According to r²SCAN+rVV10, a surface Si atom (bonded to 4 Ni and Si, and to Cl of the adsorbate; level with the adsorbate-free surface's top heavy atom) beside intact adsorbed GeCl4 on bare NiSi(010), in the setting Pnma, whose b is the shortest axis (coverage 0.89 per nm²) (remark: the thin slab distorts; the surface is metastable, as it has a lower form; partly dissociated, with a bond stretched by over 18%; at best metastable, as a reacted form is lower) has a shortest Si-Ni bond distance of 2.26 Å, a longest Si-Ni bond distance of 2.41 Å, a bond length d(Si-Si) of 2.42 Å and an interatomic distance of the Si-Cl bond (substrate to adsorbate) of 2.23 Å.